- RbHgAuSe2 (Pccm): r²SCAN+rVV10 largest principal effective mass of holes 4.97 m_0, separation ΔE between the top valence band and the next lower band at the hole band edge 0.20 eV, smallest splitting between the lowest and next conduction bands near the conduction band minimum 0.46 eV, minimum energy spacing between the highest and second-highest valence bands near the band edge 0.08 eV